Calculated properties

Compound & Symmetry & System & Functional & Result \\
\hline
Hf3ZnN & Pm-3m & - & DFT-LDA & theoretical bandgap energy 0.00 eV \\
Mg4ZnS2Se3 & Imm2, orthorhombic & - & GGA-PBEsol & V/N 23.9 A^3/atom \\
TaIrSi (tantalum iridium silicide) & F-43m, cubic & -2.25% biaxial strain in the (001) plane & DD-r2SCANH & theoretical bandgap energy 1.12 eV \\
intermetallic YAgZnAl2 & I4mm, tetragonal & - & GGA-PBEsol & C33 130.7 GPa; C44 51.10 GPa; isotropically averaged Drude plasma energy 5.301 eV; bare in-plane plasma frequency ω_p,ab 5.427 eV; c-axis Drude plasma frequency 5.038 eV; ρ_0λ averaged over transport directions 13.04 10⁻¹⁶ Ω m² \\
RbAgZnS2 (rubidium silver zinc sulfide) & C2/c, monoclinic & - & rVV10 & electron band mass 0.17 m0 \\
intermetallic Co2RuAl3 & P4/mmm, tetragonal & - & AM05 & density of electronic states g(E) within roughly 0.2 eV on either side of the Fermi level 0.465 states/eV per atom \\
ordered Sn0.2Si0.8 & C2/m, monoclinic & - & r²SCAN & mean Si–neighbor distance (4 nearest neighbors) 2.426 Å \\
ZnAc2O4 (zinc actinium oxide) & I4/mmm, tetragonal & - & DFT-LDA & formation enthalpy -3.13 eV/atom \\